Fe₃TiHfAs₂ in #160 by MACE-MPA-0 (machine-learned potential) => formation energy -0.46 eV atom⁻¹
Sn₃S₃Se₂Te in #156 by r²SCAN+rVV10 (remark: doubtful: it includes the strain energy of another functional's geometry) => formation energy -0.43 eV atom⁻¹
LiVPO5 in Pnma by revTPSS (remark: doubtful: it includes the strain energy of another functional's geometry) => formation energy -2.32 eV atom⁻¹
Mn₂N in #58 by r2SCAN meta-GGA => formation energy -0.36 eV atom⁻¹
TiPt2Al5 in I4/mmm by HSE06 hybrid DFT => formation energy -0.80 eV atom⁻¹
Ni3Co2 in Cmmm by DFT (PBEsol) => formation energy 0.09 eV atom⁻¹
Pt₃Pd₃Ge₈ in #10, P2/m atomic arrangement with 0% mixed pairs by PET-OMat-S (machine-learned potential) => formation energy -0.34 eV atom⁻¹
NiPdSi in #129 by vdW-DF2 => formation energy -0.41 eV atom⁻¹
Sr₄As₂ClBr in #74 by r2SCAN meta-GGA => formation energy -1.88 eV atom⁻¹
Os₃Cr in #59 by HSE06 hybrid DFT => formation energy 0.32 eV atom⁻¹
AlGa₃BP₅ in #160 by DFT-LDA => formation energy -0.31 eV atom⁻¹
GeCO4 in I-4 by vdW-DF2 => formation energy -1.32 eV atom⁻¹
Os2Co3Ge in P-3m1 by BEEF-vdW (remark: doubtful) => formation energy 0.22 eV atom⁻¹
GaNi₈ in #139 by HSE06 hybrid DFT (remark: doubtful: the cell isn't fully relaxed) => formation energy -0.15 eV atom⁻¹
CrVHf₄N₄ in #8 by HSE06 hybrid DFT => formation energy -1.28 eV atom⁻¹
BiSrK in #129 by DFT (PBEsol) => formation energy -0.67 eV atom⁻¹
Fe₇Ge in #139 by DFT (PBEsol) => formation energy 0.01 eV atom⁻¹
Zr6RuSi2 in P-62m by OFR2 => formation energy -0.58 eV atom⁻¹
AuMgBaSi₂ in #119 by r2SCAN meta-GGA => formation energy -0.49 eV atom⁻¹
GaIn₄P₄Sb in #160 by r2SCAN meta-GGA => formation energy -0.30 eV atom⁻¹
CdAs₂S₄ in #166 by rSCAN (remark: doubtful: it includes the strain energy of another functional's geometry) => formation energy -0.22 eV atom⁻¹
Sn₂CdS₃ in #139 by DFT (PBEsol) => formation energy -0.47 eV atom⁻¹
PbSiO3 in Pm-3m by WC => formation energy -1.89 eV atom⁻¹ [lab value: PbSiO3 (phase not stated): formation enthalpy -1145.7 kJ/mol (298 K)]
Mo₂WSe₄Te₂ in #156 by r²SCAN+rVV10 => formation energy -0.52 eV atom⁻¹
HgAgKS₂ in #1 by r2SCAN meta-GGA (remark: doubtful: it includes the strain energy of another functional's geometry) => formation energy -0.59 eV atom⁻¹
V₂TiHf₂Se₁₀ in #164 by rVV10 => formation energy -0.95 eV atom⁻¹
RuCrTa₂ in #225 by RPA@PBEsol (remark: doubtful: it includes the strain energy of another functional's geometry) => formation energy -0.30 eV atom⁻¹
AlInScMg in #47 by HSE06 hybrid DFT (remark: doubtful: it includes the strain energy of another functional's geometry) => formation energy -0.39 eV atom⁻¹
Cu₄Ag₅Ge₂Sb in #156 by PET-OMat-S (machine-learned potential) => formation energy 0.12 eV atom⁻¹
W₂NbTa₂Si₄ in #12 by PET-OMAD-S (machine-learned potential) => formation energy -0.30 eV atom⁻¹
In₂B₂N₃P in #44 by r2SCAN meta-GGA => formation energy -0.04 eV atom⁻¹
Mg₂GeO₄ in #227 by SevenNet-0 (machine-learned potential) => formation energy -2.37 eV atom⁻¹